DFT results

At the DFT (r2SCAN) level, Cd3Ga2Ge3O12 garnet shows a calculated energy gap of 2.6 eV.
At the DFT (r2SCAN) level, SrMg2Cu9 (P6_3/mmc) shows a calculated energy gap of 0.0 eV.